1. Ni6MgAsP3 (space group #38): r²SCAN-L (remark: doubtful: it includes the strain energy of another functional's geometry) mixing enthalpy with respect to P-6m2 MgNi6As4 and P-6m2 MgNi6P4 -2.230 meV atom⁻¹